DFT results

Compound & Case & Functional & Remark & Result \\
\hline
w-AlN(0001) capacitor (Al(111) electrodes, shorted, V = 0) & 8 cation planes thick, fcc Al strained to fit the film, abrupt single-domain model, polarized from bottom to top, with one N moved from the film's outermost layer into the electrode at the bottom interface, one per 58 Å², neutral cell & r2SCAN+rVV10 & not checked against measurements; an electrode reconstructed & energy to move that N into the electrode 1.85 eV; number of electrons that the defect gives the bottom electrode's own atoms (Bader) -1.71; number of electrons that the defect gives the top electrode's own atoms (Bader) -0.02; Bader charge of the moved N -2.40 e; depth of the moved N past the electrode's first metal plane 1.96 Å \\
wurtzite-phase AlN(0001) film with top and bottom MoSi$_2$(110) electrodes shorted together & 8 cation planes thick, tetragonal MoSi2 strained to fit the film, abrupt single-domain model, polarized from bottom to top, with one N moved from the film's outermost layer into the electrode at the top interface, one per 75 Å², neutral cell & spin-polarized r2SCAN+rVV10 on geometries relaxed without spin & not checked against measurements; an electrode reconstructed; includes the electrode's rearranging & energy to move that N into the electrode 4.84 eV \\